Relaxed structures from a DFT study of V on Si's site at the Si core of the 30° Shockley partial in SiC (F-43m)

They can include metastable forms and reference structures, such as a clean host or a free molecule. Learned potentials proposed many of the starting structures, and made any amorphous part.

The defect in the dipole's cell (C288Si287V, net moment 1 μB), relaxed in r2SCAN:
576
Lattice="16.4965 -15.1155 0.7512 15.6266 15.1155 -0.6638 0 0 12.3218" pbc="T T T"
C 9.603 7.229 -0.273
Si 20.344 5.344 -0.168
C 20.332 7.224 -0.174
Si 11.398 7.854 -0.19
Si 22.099 7.859 -0.229
C 11.421 9.749 -0.168
C 16.854 2.195 -0.055
Si 13.27 2.822 -0.092
Si 18.621 2.823 -0.08
C 13.217 4.706 -0.143
C 18.577 4.705 -0.124
Si 15.001 5.333 -0.122
C 14.902 7.214 -0.138
V 16.764 7.847 -0.133
C 16.754 9.814 -0.092
Si 13.216 10.373 -0.107
Si 18.551 10.366 -0.122
C 18.571 12.253 -0.07
Si 11.667 0.299 0.041
Si 16.936 0.309 0.031
C 13.266 12.264 -0.037
Si 15.065 12.902 -0.016
C 9.974 -0.363 0.115
Si 9.988 -2.252 0.229
Si 20.633 -2.189 0.179
C 22.519 -5.333 0.318
C 24.321 -2.761 0.333
Si 8.255 -4.815 0.366
Si 24.314 -4.681 0.387
C 8.274 -2.994 0.36
C 6.465 -5.392 0.453
Si 4.708 -2.231 0.548
Si 26.149 -2.173 0.653
C 4.735 -0.335 0.659
Si 3.047 0.32 0.745
C 31.683 -0.318 0.844
Si 29.928 0.32 0.897
C 3.236 2.211 0.914
C 26.304 -0.285 0.954
Si 5.057 2.821 0.975
Si 26.524 2.895 1.137
C 5.097 4.714 1.058
C 26.546 4.766 1.169
Si 6.902 5.319 1.19
Si 8.705 7.873 1.241
C 7.368 -0.501 1.26
C 8.784 2.145 1.317
C 24.752 2.348 1.257
C 10.523 4.702 1.328
Si 22.997 5.388 1.287
C 22.989 7.256 1.295
Si 10.564 2.81 1.384
Si 21.273 2.844 1.401
C 15.904 4.71 1.426
C 21.238 4.727 1.364
Si 12.31 5.335 1.381
Si 17.684 5.322 1.422
C 12.288 7.227 1.371
Si 14.075 7.856 1.415
Si 19.454 7.852 1.384
C 14.098 9.747 1.437
C 19.433 9.732 1.4
C 23.088 -0.31 1.49
C 14.18 2.194 1.472
C 19.518 2.2 1.465
Si 15.952 2.823 1.473
C 17.707 7.193 1.459
Si 15.882 10.387 1.463
C 15.926 12.275 1.52
Si 17.717 12.897 1.499
C 12.524 -0.325 1.619
C 17.845 -0.319 1.583
Si 9.001 0.269 1.571
Si 14.28 0.309 1.583
Si 19.602 0.317 1.55
Si 24.728 0.529 1.592
C 14.401 -12.9 1.693
Si 16.185 -12.271 1.672
C 16.231 -10.381 1.731
Si 18.017 -9.754 1.743
Si 16.22 -4.719 1.738
C 16.173 -2.834 1.688
Si 12.609 -2.21 1.706
Si 17.942 -2.204 1.684
Si 12.691 -9.736 1.779
C 12.692 -7.855 1.797
C 18.031 -7.864 1.765
Si 14.466 -7.231 1.766
Si 19.819 -7.238 1.8
C 14.446 -5.347 1.753
C 19.81 -5.347 1.781
Si 10.889 -4.734 1.816
Si 21.597 -4.713 1.829
C 10.855 -2.852 1.781
C 21.557 -2.824 1.763
Si 7.36 -2.303 1.841
Si 23.334 -2.159 1.785
C 23.413 -7.886 1.919
Si 9.139 -7.247 1.897
C 9.126 -5.379 1.909
C 25.218 -5.33 1.964
Si 5.579 -4.762 2.009
C 5.59 -2.891 2.038
Si 27.024 -4.726 2.112
Si 5.797 0.274 2.115
C 27.065 -2.833 2.188
Si 28.883 -2.214 2.264
C 2.189 -0.324 2.278
Si 0.441 0.317 2.329
C 29.03 -0.32 2.416
Si 27.297 0.325 2.504
C 5.988 2.154 2.505
C 27.379 2.226 2.646
Si 25.663 5.386 2.732
Si 7.815 2.745 2.78
Si 23.892 2.948 2.825
C 7.811 4.664 2.767
C 23.879 4.8 2.815
Si 9.604 5.321 2.841
C 9.602 7.228 2.81
C 22.165 2.223 2.941
C 13.219 4.708 2.938
Si 20.348 5.347 2.914
C 14.986 7.225 2.948
C 20.341 7.229 2.914
Si 11.394 7.856 2.895
Si 22.105 7.867 2.855
C 11.415 9.753 2.915
Si 22.224 0.331 3.041
C 11.482 2.184 2.967
C 16.857 2.196 3.024
Si 13.266 2.82 2.991
Si 18.623 2.823 3.002
C 18.582 4.702 2.961
Si 15.003 5.336 2.958
Si 16.768 7.853 2.956
C 16.776 9.742 2.98
Si 13.21 10.375 2.978
Si 18.558 10.367 2.958
C 13.256 12.267 3.05
C 18.599 12.259 3.008
C 15.191 -0.321 3.128
C 20.487 -0.312 3.118
Si 11.585 0.303 3.134
Si 16.945 0.31 3.109
Si 15.053 12.906 3.07
C 17.059 -12.902 3.202
Si 18.855 -12.274 3.213
C 13.511 -2.84 3.245
C 18.854 -2.833 3.249
Si 15.272 -2.206 3.216
C 9.791 -0.342 3.216
Si 13.529 -12.264 3.252
C 13.568 -10.374 3.303
C 18.905 -10.383 3.284
Si 20.701 -9.763 3.339
Si 15.347 -9.748 3.281
C 15.355 -7.86 3.302
Si 11.804 -7.234 3.35
Si 17.136 -7.234 3.302
C 11.787 -5.357 3.341
C 17.12 -5.347 3.288
Si 13.553 -4.722 3.294
Si 18.901 -4.72 3.304
Si 9.944 -2.219 3.314
Si 20.629 -2.196 3.264
C 10.035 -7.865 3.41
C 20.72 -7.865 3.355
Si 22.515 -7.239 3.431
C 22.521 -5.33 3.398
C 24.33 -2.75 3.41
C 6.458 -5.373 3.534
Si 8.22 -4.735 3.453
Si 24.317 -4.678 3.466
C 8.18 -2.817 3.453
Si 4.767 -2.243 3.624
Si 26.178 -2.185 3.73
C 4.947 -0.349 3.715
Si 3.146 0.304 3.807
C 31.653 -0.316 3.934
C 26.42 -0.317 4.046
Si 29.905 0.321 3.989
Si 24.774 0.527 3.956
C 3.26 2.199 3.988
Si 5.072 2.81 4.048
C 5.103 4.708 4.131
Si 26.538 2.902 4.222
C 24.782 2.341 4.342
C 26.552 4.771 4.25
Si 6.904 5.318 4.266
Si 8.703 7.874 4.322
C 8.75 2.127 4.417
C 10.517 4.693 4.411
C 21.238 4.727 4.446
Si 22.996 5.391 4.374
C 12.3 7.223 4.445
C 22.99 7.257 4.377
C 14.183 2.195 4.55
C 19.515 2.2 4.547
Si 10.551 2.796 4.471
Si 21.27 2.845 4.484
C 15.905 4.71 4.506
Si 12.31 5.33 4.462
Si 17.681 5.336 4.496
C 17.659 7.221 4.491
Si 19.436 7.847 4.459
Si 14.09 7.851 4.486
C 14.104 9.742 4.512
C 19.429 9.727 4.483
Si 15.891 10.37 4.529
C 23.198 -0.274 4.596
Si 14.284 0.309 4.644
Si 19.591 0.316 4.641
Si 15.954 2.825 4.552
C 15.934 12.261 4.585
Si 17.721 12.896 4.569
C 12.532 -0.327 4.667
C 17.838 -0.319 4.668
C 14.394 -12.899 4.774
Si 16.18 -12.269 4.753
C 16.229 -10.379 4.812
Si 18.015 -9.751 4.823
C 18.031 -7.861 4.846
Si 14.467 -7.23 4.848
C 14.447 -5.346 4.836
Si 16.22 -4.719 4.821
C 10.856 -2.857 4.836
C 16.171 -2.834 4.771
C 21.574 -2.811 4.843
Si 12.61 -2.212 4.773
Si 17.94 -2.204 4.766
Si 8.928 0.262 4.823
Si 12.695 -9.733 4.861
C 12.694 -7.853 4.88
Si 19.82 -7.235 4.881
C 19.814 -5.342 4.861
Si 10.89 -4.737 4.883
Si 21.603 -4.705 4.909
Si 23.363 -2.141 4.872
C 23.413 -7.886 4.998
Si 9.141 -7.249 4.959
C 9.127 -5.383 4.955
C 25.216 -5.33 5.045
Si 5.574 -4.769 5.101
Si 7.336 -2.297 5.103
Si 27.02 -4.725 5.198
C 5.577 -2.901 5.15
C 27.058 -2.833 5.282
C 2.201 -0.323 5.322
Si 28.874 -2.207 5.353
Si 0.449 0.318 5.385
Si 5.72 0.291 5.368
C 29.005 -0.313 5.52
Si 27.249 0.338 5.605
C 5.955 2.178 5.604
C 7.34 -0.49 5.682
C 27.378 2.231 5.732
C 7.806 4.673 5.848
Si 25.659 5.388 5.812
Si 7.796 2.76 5.871
Si 23.897 2.906 5.894
C 23.884 4.778 5.89
Si 9.603 5.323 5.922
C 9.605 7.23 5.888
Si 22.096 7.859 5.932
C 11.499 2.186 6.045
C 22.163 2.223 6.016
C 13.223 4.711 6.018
C 18.575 4.711 6.036
Si 15.005 5.337 6.039
Si 20.344 5.344 5.993
C 14.986 7.224 6.028
C 20.325 7.224 5.988
Si 11.402 7.854 5.971
Si 16.767 7.85 6.032
C 11.421 9.749 5.993
Si 18.549 10.361 6.039
Si 22.259 0.342 6.103
C 16.855 2.196 6.106
Si 13.273 2.825 6.069
Si 18.62 2.827 6.08
C 16.771 9.737 6.059
Si 13.217 10.372 6.054
C 18.568 12.246 6.091
C 13.266 12.263 6.124
Si 15.066 12.899 6.144
C 15.175 -0.319 6.211
C 20.505 -0.308 6.181
Si 11.667 0.301 6.202
Si 16.936 0.31 6.191
C 17.063 -12.902 6.276
Si 13.528 -12.264 6.337
Si 18.86 -12.275 6.288
C 13.501 -2.835 6.327
C 18.857 -2.831 6.327
Si 15.265 -2.204 6.297
Si 20.633 -2.19 6.339
C 9.974 -0.362 6.276
C 13.568 -10.375 6.386
C 18.906 -10.384 6.359
Si 20.702 -9.767 6.415
Si 15.347 -9.748 6.363
C 15.356 -7.86 6.383
C 20.72 -7.869 6.434
Si 11.801 -7.23 6.431
Si 17.136 -7.234 6.383
C 11.778 -5.35 6.423
C 17.122 -5.346 6.368
Si 13.548 -4.719 6.375
Si 18.903 -4.718 6.384
Si 9.988 -2.252 6.39
C 10.028 -7.853 6.491
Si 22.513 -7.242 6.51
C 22.518 -5.334 6.479
Si 8.254 -4.815 6.527
Si 24.312 -4.681 6.548
C 8.273 -2.995 6.521
C 24.32 -2.76 6.494
C 6.464 -5.392 6.614
Si 4.705 -2.235 6.709
Si 26.147 -2.172 6.813
C 4.735 -0.338 6.82
Si 3.047 0.319 6.905
C 31.683 -0.32 7.006
C 26.303 -0.284 7.115
Si 29.928 0.319 7.058
C 3.236 2.211 7.075
Si 5.057 2.821 7.135
C 5.097 4.713 7.219
Si 26.524 2.895 7.298
C 26.546 4.766 7.33
Si 6.902 5.319 7.35
C 7.368 -0.502 7.421
C 24.753 2.348 7.418
Si 22.998 5.387 7.446
Si 8.704 7.873 7.4
C 8.785 2.146 7.478
Si 10.565 2.81 7.545
C 10.524 4.702 7.489
C 21.24 4.726 7.523
Si 12.313 5.335 7.541
C 12.302 7.226 7.524
C 22.99 7.255 7.453
Si 19.437 7.848 7.539
C 14.181 2.195 7.633
C 19.519 2.198 7.622
Si 15.952 2.824 7.634
Si 21.274 2.843 7.56
C 15.904 4.71 7.588
Si 17.681 5.335 7.576
C 17.66 7.221 7.563
Si 14.091 7.852 7.564
C 14.104 9.743 7.593
C 19.431 9.729 7.561
Si 15.891 10.37 7.609
C 17.845 -0.319 7.744
C 23.088 -0.31 7.652
Si 9.001 0.269 7.732
Si 14.28 0.31 7.743
Si 19.602 0.315 7.71
C 15.932 12.26 7.671
Si 17.719 12.894 7.658
Si 16.185 -12.27 7.833
C 16.173 -2.834 7.849
Si 17.943 -2.204 7.845
C 12.525 -0.324 7.78
Si 24.727 0.529 7.753
C 14.402 -12.901 7.854
C 16.231 -10.38 7.892
Si 18.017 -9.754 7.904
Si 12.691 -9.736 7.94
C 18.031 -7.864 7.926
Si 14.466 -7.23 7.927
C 14.447 -5.347 7.914
C 19.81 -5.347 7.942
Si 16.22 -4.719 7.899
C 10.855 -2.852 7.942
C 21.557 -2.824 7.924
Si 12.609 -2.209 7.867
Si 23.334 -2.159 7.946
C 12.692 -7.855 7.958
Si 19.819 -7.238 7.961
Si 10.889 -4.734 7.977
Si 21.597 -4.713 7.99
Si 7.359 -2.303 8.002
C 23.412 -7.886 8.079
Si 9.14 -7.247 8.056
C 9.126 -5.379 8.07
C 25.217 -5.33 8.124
Si 5.577 -4.764 8.17
C 5.589 -2.893 8.198
Si 27.023 -4.725 8.271
C 27.064 -2.832 8.348
Si 5.797 0.273 8.275
Si 28.881 -2.213 8.423
C 2.189 -0.326 8.439
Si 0.442 0.318 8.488
C 29.029 -0.319 8.576
Si 27.296 0.325 8.665
C 5.988 2.153 8.666
C 27.379 2.226 8.807
Si 7.815 2.744 8.941
C 7.811 4.664 8.927
Si 25.663 5.386 8.893
Si 23.892 2.948 8.986
C 23.879 4.8 8.976
Si 9.604 5.321 9.001
C 9.601 7.229 8.965
Si 11.393 7.856 9.047
Si 22.105 7.867 9.009
C 11.482 2.184 9.128
C 22.165 2.223 9.101
C 13.219 4.708 9.099
C 18.582 4.698 9.107
Si 15.003 5.336 9.12
Si 20.348 5.345 9.071
C 14.986 7.224 9.107
C 20.34 7.227 9.06
Si 16.77 7.85 9.109
C 16.777 9.739 9.139
C 11.416 9.753 9.071
Si 13.211 10.376 9.133
Si 18.558 10.366 9.119
Si 22.224 0.331 9.202
C 16.857 2.195 9.185
Si 13.266 2.819 9.152
Si 18.623 2.821 9.156
C 13.256 12.267 9.206
C 18.599 12.258 9.169
Si 15.053 12.904 9.222
C 15.191 -0.321 9.289
C 20.487 -0.312 9.279
Si 11.584 0.302 9.294
Si 16.945 0.31 9.27
C 17.06 -12.902 9.362
Si 13.529 -12.264 9.413
Si 18.856 -12.274 9.374
C 18.905 -10.383 9.445
Si 15.347 -9.748 9.442
C 17.12 -5.347 9.449
C 13.511 -2.84 9.406
C 18.854 -2.833 9.41
Si 15.272 -2.206 9.377
Si 20.629 -2.196 9.425
C 9.79 -0.343 9.377
C 13.568 -10.374 9.465
Si 20.701 -9.763 9.5
C 15.355 -7.86 9.463
C 20.72 -7.865 9.516
Si 11.804 -7.234 9.511
Si 17.136 -7.234 9.463
C 11.787 -5.357 9.502
Si 13.553 -4.722 9.455
Si 18.901 -4.72 9.465
Si 9.944 -2.219 9.475
C 10.035 -7.865 9.57
Si 22.515 -7.239 9.592
C 22.521 -5.33 9.559
Si 8.219 -4.735 9.614
Si 24.317 -4.678 9.627
C 8.18 -2.817 9.613
C 24.33 -2.75 9.571
C 6.458 -5.374 9.695
Si 4.767 -2.243 9.785
Si 26.178 -2.185 9.891
C 4.947 -0.349 9.876
Si 3.146 0.304 9.968
C 31.653 -0.317 10.089
Si 29.905 0.321 10.148
Si 24.774 0.527 10.118
C 3.26 2.199 10.149
C 26.42 -0.317 10.207
Si 5.072 2.81 10.209
C 5.103 4.708 10.292
Si 26.538 2.903 10.383
C 26.552 4.771 10.412
Si 6.904 5.318 10.427
C 24.782 2.342 10.503
Si 22.995 5.391 10.534
C 22.988 7.257 10.535
Si 8.705 7.873 10.48
C 8.75 2.127 10.577
Si 10.55 2.796 10.632
Si 21.269 2.845 10.644
C 10.514 4.692 10.571
C 21.236 4.728 10.605
Si 12.306 5.33 10.621
Si 17.686 5.316 10.648
C 12.284 7.224 10.596
C 17.708 7.182 10.592
Si 19.452 7.847 10.612
Si 14.07 7.853 10.632
C 19.429 9.727 10.645
C 14.182 2.193 10.711
C 19.514 2.2 10.705
Si 15.953 2.822 10.712
C 15.904 4.707 10.667
C 14.099 9.745 10.668
Si 15.884 10.38 10.679
C 15.929 12.271 10.739
Si 17.72 12.897 10.729
C 12.532 -0.328 10.828
C 17.837 -0.32 10.829
C 23.197 -0.274 10.757
Si 14.283 0.308 10.805
Si 19.59 0.317 10.801
C 14.394 -12.899 10.935
Si 16.18 -12.269 10.914
C 16.171 -2.834 10.932
Si 12.61 -2.213 10.934
Si 17.94 -2.204 10.927
C 16.229 -10.379 10.973
Si 18.015 -9.751 10.984
Si 12.694 -9.733 11.022
C 12.693 -7.853 11.041
C 18.031 -7.86 11.007
Si 14.466 -7.23 11.009
Si 19.82 -7.235 11.042
C 14.446 -5.346 10.997
C 19.814 -5.342 11.022
Si 10.89 -4.737 11.044
Si 16.22 -4.719 10.981
C 10.856 -2.857 10.997
C 21.574 -2.81 11.004
Si 23.363 -2.141 11.034
Si 8.928 0.262 10.984
Si 9.139 -7.249 11.118
C 9.127 -5.383 11.116
Si 21.604 -4.705 11.07
C 23.414 -7.887 11.158
C 25.217 -5.33 11.205
Si 5.575 -4.768 11.262
C 5.577 -2.901 11.311
Si 7.337 -2.296 11.263
Si 27.022 -4.726 11.358
C 27.06 -2.833 11.442
Si 28.876 -2.208 11.512
C 2.201 -0.322 11.483
Si 0.449 0.317 11.544
Si 5.72 0.291 11.528
C 29.006 -0.313 11.68
C 7.34 -0.489 11.843
Si 27.25 0.337 11.765
C 5.955 2.178 11.764
C 27.378 2.231 11.893
Si 7.796 2.759 12.032
C 7.806 4.672 12.009
Si 25.658 5.389 11.973
Si 23.897 2.906 12.055
C 23.882 4.779 12.051
Si 9.602 5.322 12.083
C 11.498 2.184 12.206
C 22.162 2.225 12.177
C 20.504 -0.306 12.343
Si 22.258 0.342 12.264
C 17.062 -12.903 12.436
Si 18.859 -12.275 12.448
C 15.174 -0.32 12.372
Si 13.528 -12.264 12.498
C 13.568 -10.375 12.546
C 18.906 -10.384 12.519
Si 15.347 -9.748 12.523
C 15.356 -7.86 12.544
Si 17.136 -7.234 12.544
C 17.122 -5.346 12.529
Si 13.548 -4.72 12.536
Si 18.903 -4.718 12.545
C 13.501 -2.836 12.488
C 18.857 -2.831 12.488
Si 15.265 -2.205 12.458
Si 20.703 -9.767 12.576
C 20.721 -7.869 12.595
Si 11.8 -7.23 12.592
C 11.778 -5.35 12.583
C 10.026 -7.853 12.651
Si 22.514 -7.242 12.671
